Calculated properties

crystal, case, theory, remark, XPS chemical shift ΔEb of the In 3d level relative to its mean in the defect-free film [eV]
InGaZnO4 quenched into the amorphous state at 3 K ps⁻¹, "In atom (neighbours O at 2.04, 2.14, 2.28, 2.41 and 2.58 Å; H at 1.78 Å; nearest metal In at 3.14 Å; 1.78 Å from the defect) at an O vacancy holding one H (charge -1; as H on metal; the missing O was bonded to 2 In and 1 Zn; nearest metals Zn at 1.4 Å, Ga at 1.5 Å, In at 2.4 Å, Zn at 2.9 Å and Zn at 3.5 Å)", r²SCAN ΔSCF, "not checked against measurements; a learned potential made the glass; metals trap two of the electrons, and in HSE06 such forms are almost never as stable as charge +1; without the cell's charged background, about 0.2 eV higher per unit of positive charge", 0.22